In$_{2}$NiCo (P4/mmm), (100) biaxial strain, ε = +2%; LDA; near-Fermi-level density of states (DOS, window half-width ≈ 0.2 eV): 0.654 states/eV per atom; mean carrier speed at the Fermi energy: 4.006 10⁵ m/s; spin polarisation in the vicinity of the Fermi level: -0.77 %; largest atomic spin magnetic moment: 0.308 μ_B; E$_{strain}$: 4.635 meV per atom; average in-plane normal stress (+ tensile, − compressive): 2.608 GPa
Hg$_{3}$PbSeTe$_{3}$ (P4/mmm), 3 GPa; PBEsol (remark: doubtful); near-Fermi-level density of states (DOS, window half-width ≈ 0.2 eV): 0.435 states/eV per atom